Computed values

Compound & Space group & Case & Method & Remark & Surface energy γ [J m⁻²] \\
\hline
BaZnBr4 & Pnna & (001) surface & DFT (r2SCAN) & - & 0.14 \\
boron phosphide(10-16) surface & P63mc & - & r2SCAN+rVV10 & - & 2.41 \\
Cs3Ag(1 0 0) surface & Cmcm & - & DFT (r2SCAN) & - & 0.07 \\
Y2PtO5(0 0 1) surface & C2/m & - & DFT (PBEsol) & may be polar & 1.43 \\
CaNb2O6 & P-3 & (10-12) surface & r2SCAN+U & - & 0.84 \\
LiIn2S4(1 1 0) surface & Fd-3m & - & r2SCAN+rVV10 & - & 0.29 \\
FeRuTe2Se2 & Pm & (110) surface, no spin & r2SCAN+rVV10 & - & 0.95 \\
In2GeS(1 0 1) surface & I-42d & - & DFT (r2SCAN) & - & 0.62 \\
SrBiGaTiO6(1 1 0) surface & Pm & - & DFT (r2SCAN) & - & 0.91 \\
IrGaSi6(0001) surface & R-3m & - & DFT (r2SCAN) & - & 1.05 \\
aluminum antimonide(1 1 1) surface & Pm-3n & - & DFT (r2SCAN) & - & 0.33 \\
hafnium tungstate(1 0 1) surface & P2 & - & DFT (r2SCAN) & - & 1.10 \\